Formula & Case & Theory & Remark & Core-electron binding energy shift ΔCEBE of O 1s from the O mean in the defect-free film [eV] \\
\hline
amorphous InGaZnO4 of low density (5.24 g/cm³) & O atom (neighbours Ga at 1.85 Å (which has 4 O), Zn at 1.98 Å (4 O), Zn at 2.00 Å (4 O), Zn at 2.29 Å (4 O); 2.15 Å from the defect) at an O vacancy (charge +2; the missing O was bonded to 1 Ga and 2 Zn; nearest metals Zn at 1.9 Å, Zn at 2.0 Å, Ga at 2.2 Å, Zn at 3.3 Å and Ga at 3.5 Å) & r2SCAN ΔSCF & not checked against measurements; a learned potential made the glass; without the cell's charged background, about 0.2 eV higher per unit of positive charge & 0.80 \\